Calculated properties

## orthorhombic PdScMg₂ (Cmcm)
hybrid DFT (HSE06) results
electronic density of states near the Fermi level (within about 0.4 eV): 0.501 states/eV per atom

## monoclinic pentavanadium octasulfide (C2/m)
DFT (PBEsol) results
remark: doubtful: the cells may be in different spin or electronic states, so their differences needn't come from the stated change
electronic density of states near the Fermi level (within about 0.4 eV): 0.662 states/eV per atom

## Ga2B3N3As2 (Cm), Ge substituting for As (3-fold site), 16.7% Ge
hybrid DFT (HSE06) results
electronic density of states near the Fermi level (within about 0.4 eV): 0.054 states/eV per atom

## luzonite Cu₃AsS₄, Ni substitutional on Cu (Ni_Cu) (site 1 of 2), 1 in 15
r²SCAN+rVV10 results
electronic density of states near the Fermi level (within about 0.4 eV): 0.274 states/eV per atom

## orthorhombic Al₂Ga₂Pt₃IrZr₄ (Imm2)
DFT (PBEsol) results
electronic density of states near the Fermi level (within about 0.4 eV): 0.584 states/eV per atom

## trigonal ordered Hf₀.₅Ti₀.₅Br₃ (P-31m)
r²SCAN+D3(BJ) results
remark: doubtful: the run may have ended in a false, metastable or unconverged electronic or spin state
electronic density of states near the Fermi level (within about 0.4 eV): 0.412 states/eV per atom
spin polarization near the Fermi level: 68.61 %
largest atomic spin magnetic moment: 0.934 μB

## tetragonal GaNi₇P₂ (I4/mmm)
DFT (r2SCAN) results
electronic density of states near the Fermi level (within about 0.4 eV): 0.510 states/eV per atom

## monoclinic Ti₃Nb₂C₅ (C2/m)
hybrid DFT (HSE06) results
electronic density of states near the Fermi level (within about 0.4 eV): 0.221 states/eV per atom